Simulation summary

amorphous SiO2 between Pt(111) electrodes, O atom (bonded to 2 Si at 1.62 to 1.64 Å with an angle of 132°; 3.7 Å into the amorphous SiO2 from the electrode's outer plane) in a stack by r²SCAN (remark: one small model of the interface; the stack has a lower, rebuilt form) => Bader atomic charge Q_B(O) in the electronic ground state -1.68 e, increase in electron population on the core-hole atom from states within about 1 eV of the Fermi energy 0.00
pair of neutral Sb and Pt atoms in vacuum, lowest electronic state found, head-on collision, vs. center-of-mass energy by scalar-relativistic PBE0 (remark: not checked against measurements; lacks spin-orbit coupling, which matters here) => closest-approach distance at 1 eV 1.909 Å, closest-approach distance at 3 eV 1.846 Å, closest-approach distance at 10 eV 1.706 Å, closest-approach distance at 30 eV 1.518 Å, closest-approach distance at 100 eV 1.264 Å
W at the (10-12)[1-210] symmetric tilt grain boundary in hcp Ru, substituting for Ru 1.9 Å from the boundary plane, one solute atom per 0.69 nm² by r²SCAN (remark: this method missed its lab check) => solute binding energy relative to a substitutional site in bulk Ru, negative if bound -0.05 eV
polar orthorhombic ZrO2 with Ge substituting for 6.25% of the cations, coherent with the (001) plane of the polar phase at 0% biaxial strain, in its own most stable orientation, one SQS supercell (Zr30Ge2O64) by PBEsol (remark: not checked against measurements) => computed E_g (counting any defect levels) 3.67 eV
polar o-phase (Pca21) Hf0.5Zr0.5O2 (101) film with 8 layers of metal ions and vacuum on both sides, clean slab, polar axis along c, alternating Hf/Zr layers, in-plane lattice constants optimized, areas and face polarity labels taken from the as-cut slab by LDA on r2SCAN+rVV10 geometries (remark: not checked against measurements; the film left that phase as it relaxed, and what it became depends on the search) => surface excess energy per unit area relative to the parent crystal, averaged over both sides 1.310 J m-2, ΔE vs. bulk monoclinic (P21/c) 419.6 meV per cation, E_vac at the face with positive polarisation charge referenced to E_vac at the face with negative polarisation charge 0.16 eV
SiGe cluster model SiH2(GeH3)-H undergoing Si-H oxidation by aqueous HO2⁻, 3 additional explicit water molecules, 1 M etchant, stepwise oxidation by r2SCAN-D4/SMD//B3LYP-D4 (remark: this method missed its lab check) => Gibbs energy of activation at 25 °C taken as the largest increase from the reactants or any preceding minimum 37.8 kJ mol⁻¹, lg(k/s⁻¹) per bond from Eyring theory at 25 °C and c(etchant) = 1 mol/L 6.2
glassy InGaZnO4, Zn atom (neighbours O at 1.86, 1.90 and 2.05 Å; nearest metal In at 2.95 Å; 1.92 Å from the defect) at an O vacancy (charge +1; the missing O was bonded to 1 In and 3 Zn; nearest metals Zn at 1.9 Å, Zn at 2.1 Å, In at 2.1 Å, Zn at 2.5 Å and Ga at 3.3 Å) by LAK on r2SCAN geometries (remark: a learned potential made the glass; it may ionize in a larger cell; this form is never the stable one in HSE06) => s contribution to the local spin moment in the PAW sphere 0.036 electrons, on-site p spin magnetisation within the PAW radius 0.033 electrons, on-site d spin population (PAW sphere) 0.006 electrons
one Mn atom on free-standing monolayer 1H-WSe2 with two neighbouring empty Se columns, where it lands, in a periodic sheet of 77 atoms by HSE06+rVV10 on r2SCAN+rVV10 geometries => E_HOMO vs. vacuum level on the side with the atom -5.18 eV, E_LUMO vs. vacuum level on the side with the atom -4.19 eV